At the r2SCAN, harmonic level, Sc₃AlN₂ in No. 194 (element: Al, at: M) shows a root-mean-square displacement of Al along one axis at 0 K by r2SCAN of 0.0637 Å and a root-mean-square displacement of Al along one axis at 298 K by r2SCAN of 0.115 Å. According to Boltzmann equation in r2SCAN+rVV10, NaMn₃Cl₈ in No. 12 has a share of the lattice thermal conductivity that is tunnelling between modes in r2SCAN with dispersion forces at 300 K of 19.49 % and a mean width of the phonons, as a share of their frequency, in r2SCAN with dispersion forces at 300 K of 7.0 %. According to r²SCAN, the (112̄0) facet of Ti₃Ni₄Al₂ in No. 164 (spin polarization neglected) has a surface energy of 2.05 J/m². At the r²SCAN level, the (411) facet of Sc₄NiBi₂ in No. 140 (spin polarization neglected) shows a surface energy of 1.01 J/m². According to HSE06, on the structure from r2SCAN+rVV10, of the electrons alone, at long wavelengths, rock-salt PbSe in Fm-3m has a birefringence in HSE06 of 0.000 and a refractive index in HSE06 of 4.075. When it is measured, the refractive index is 4.65 (at 1240 nm). At the r²SCAN level, AlGe in No. 2 shows an energy of formation of 0.05 eV per atom. At the G0W0@r2SCAN level, In₅Te₆ in No. 166 (start: r²SCAN) shows a quasiparticle weight Z at the Fermi level by G0W0 from r2SCAN of 0.738, a narrowing of the bands at the Fermi level by G0W0 from r2SCAN of -2 % and an occupied bandwidth by G0W0 from r2SCAN of 7.10 eV. According to G0W0@PBEsol, InTa₂Se₄ in No. 44 (start: PBEsol) has a lifetime of electrons at 2 eV by G0W0 from PBEsol of 8.5 fs, an inelastic mean free path of electrons at 2 eV by G0W0 from PBEsol of 2.6 nm, a lifetime of holes at 2 eV by G0W0 from PBEsol of 5.6 fs, an inelastic mean free path of holes at 2 eV by G0W0 from PBEsol of 1.63 nm and an inelastic mean free path of electrons at 5 eV by G0W0 from PBEsol of 0.8 nm. At the r2SCAN+rVV10 level, Li₅AsSe₄Br₂ in No. 38 shows a volume of 22.2 Å³ per atom. According to Boltzmann equation in r2SCAN, CaTe₂O₅ in No. 14 has a share of the lattice thermal conductivity that is tunnelling between modes at 300 K by the Boltzmann equation in r2SCAN of 29.68 %, a ratio of the best direction's lattice thermal conductivity to the worst's at 300 K by the Boltzmann equation in r2SCAN of 1.74, a lattice thermal conductivity in its worst direction at 300 K by the Boltzmann equation in r2SCAN of 1.06 W/(m K), a mean width of the phonons, as a share of their frequency, at 300 K by the Boltzmann equation in r2SCAN of 4.42 % and a mean lattice thermal conductivity in r2SCAN at 300 K of 1.35 W/(m K). According to r2SCAN+rVV10, with independent particles, AgNbS₂ in No. 186 (gap: own, wavelength: 365, period: 100, width: 30, height: 150) has a film's refractive index n at 365 nm of 3.22 and a film's extinction coefficient k at 365 nm of 1.45. According to r²SCAN, Zr₂NbC₃ in No. 164 has a volume of 12.4 Å³ per atom.